First-principles data

compound & space group & system & theory & result & experiment \\
\hline
triclinic Cu2InAlS2TeSe & #1 & 1 + 1 superlattice & DFT-r2SCAN & hole mass (harmonic mean over directions) 0.406 m_e & - \\
tetragonal Pt4CoNi & #123 & 1 + 1 superlattice & WC & density of states within about 0.4 eV of the Fermi level 1.253 states/eV per atom; spin polarisation near the Fermi level -33.62 %; largest spin moment on one atom 1.983 μB & - \\
orthorhombic V2Ni3Pd3 & #47 & 1 + 1 superlattice & BEEF-vdW & net magnetic moment 0.06 μB/atom & - \\
rhombohedral Hf2GaC & #166 & - & RPA@r²SCAN & formation energy -0.79 eV/atom & - \\
tetragonal MoIr2Ga & #123 & - & LAK & density of states within about 0.4 eV of the Fermi level 0.370 states/eV per atom & - \\
rock-salt SrO & Fm-3m & - & DFT-PBEsol & bulk modulus 94 GPa & bulk modulus 91.2 GPa (adiabatic) \\
monoclinic Nb2Te2Se & #12 & - & DFT-PBEsol & density of states within about 0.4 eV of the Fermi level 0.418 states/eV per atom & - \\
orthorhombic Ba2Au2In & #71 & - & PET-MAD-S 1.6 (machine-learned potential) & elastic Debye temperature 147.0 K & - \\
orthorhombic BaIrS2 & #63 & - & PET-MAD-S 1.6 (machine-learned potential) & volume 24.6 Å³/atom & - \\
PdPtTe2 & P-6m2 & 2 + 2 superlattice & DFT-r2SCAN & density 10.59 g/cm³; mean distance to the nearest neighbour 2.801 Å; lattice constant a 4.199 Å; lattice constant c 11.44 Å; mean distance from Pt to its 8 nearest neighbours 2.820 Å; mean distance from Pd to its 8 nearest neighbours 2.831 Å & - \\
ScInTeSe & Pm & 2 + 2 superlattice & PET-OMat-S (machine-learned potential) & formation energy -0.99 eV/atom & - \\
trigonal ScInTe2 & #164 & 1 + 1 superlattice & DFT-r2SCAN & density of states within about 0.4 eV of the Fermi level 0.142 states/eV per atom & - \\